{"formula": "Mg6RhPt2", "sg": "P-3m1", "xc": "r²SCAN", "real part of the dielectric constant at a wavelength of 633 nm": -7.4, "optical dielectric constant (imaginary part, 633 nm)": 13}
{"formula": "YMg2Zn4", "sg": "Immm", "xc": "r²SCAN", "real part of the dielectric constant at a wavelength of 633 nm": -13, "optical dielectric constant (imaginary part, 633 nm)": 18}
{"formula": "NiPd2S2", "sg": "Ibam", "xc": "r²SCAN", "real part of the dielectric constant at a wavelength of 633 nm": -2.9, "optical dielectric constant (imaginary part, 633 nm)": 20}
{"formula": "Y8PdGa2", "sg": "C2/m", "xc": "r²SCAN", "real part of the dielectric constant at a wavelength of 633 nm": -2.7, "optical dielectric constant (imaginary part, 633 nm)": 18}
{"formula": "Ta2Pd8Al", "sg": "Immm", "xc": "r²SCAN", "real part of the dielectric constant at a wavelength of 633 nm": 13, "optical dielectric constant (imaginary part, 633 nm)": 31}
{"formula": "CaMgZn4", "sg": "F-43m", "xc": "r²SCAN", "real part of the dielectric constant at a wavelength of 633 nm": -12, "optical dielectric constant (imaginary part, 633 nm)": 25}
{"formula": "Au8ZnSn2", "sg": "C2/m", "xc": "r²SCAN", "real part of the dielectric constant at a wavelength of 633 nm": -20, "optical dielectric constant (imaginary part, 633 nm)": 15}
{"formula": "Ca4IrSn", "sg": "C2/c", "xc": "r²SCAN", "real part of the dielectric constant at a wavelength of 633 nm": 0.58, "optical dielectric constant (imaginary part, 633 nm)": 14}
{"formula": "La8SiTe4S3", "sg": "R-3m", "xc": "r²SCAN+rVV10", "real part of the dielectric constant at a wavelength of 633 nm": 2.2, "optical dielectric constant (imaginary part, 633 nm)": 3.9}
{"formula": "MgCu2Al", "sg": "Fm-3m", "xc": "r²SCAN", "real part of the dielectric constant at a wavelength of 633 nm": 9.2, "optical dielectric constant (imaginary part, 633 nm)": 35}
{"formula": "Sr2Rh4Bi3", "sg": "Cmce", "xc": "r²SCAN", "real part of the dielectric constant at a wavelength of 633 nm": -3.0, "optical dielectric constant (imaginary part, 633 nm)": 15}
{"formula": "Zr2ZnGe2", "sg": "C2/m", "xc": "r²SCAN", "real part of the dielectric constant at a wavelength of 633 nm": 5.2, "optical dielectric constant (imaginary part, 633 nm)": 21}
{"formula": "Ba3In3Al2", "sg": "Cmcm", "xc": "r²SCAN", "real part of the dielectric constant at a wavelength of 633 nm": 2.9, "optical dielectric constant (imaginary part, 633 nm)": 24}
{"formula": "Hf2PdH2", "sg": "I4/mmm", "xc": "r²SCAN", "real part of the dielectric constant at a wavelength of 633 nm": -2.8, "optical dielectric constant (imaginary part, 633 nm)": 9.8}
{"formula": "CeNi5B2", "sg": "Immm", "xc": "r²SCAN", "real part of the dielectric constant at a wavelength of 633 nm": -7.9, "optical dielectric constant (imaginary part, 633 nm)": 31}
{"formula": "TiAgAuZn", "sg": "F-43m", "xc": "r²SCAN", "real part of the dielectric constant at a wavelength of 633 nm": 1.1, "optical dielectric constant (imaginary part, 633 nm)": 12}